{"compound": "tetragonal SrPd2InSi", "space_group": "P4/nmm", "method": "r²SCAN", "electronic DOS in a window of about ±0.4 eV centered on the Fermi energy [states/eV per atom]": 0.504}
{"compound": "orthorhombic Sc4TeSe3Cl4", "space_group": "Fmm2", "method": "SG4", "effective mass of electrons [mₑ]": 1.68}
{"compound": "tetragonal Rb2KInF6", "system": "Pb(In) defect, 1 out of 4", "method": "WC", "computed largest eigenvalue gap in the neighborhood of the Fermi level [eV]": 2.609, "computed energy gap between occupied and unoccupied states [eV]": 0.265}
{"compound": "Y2VIr3", "space_group": "R-3m", "method": "DFT-LDA", "remark": "doubtful: it includes the strain energy of another functional's geometry", "enthalpy of formation [eV/atom]": -0.81}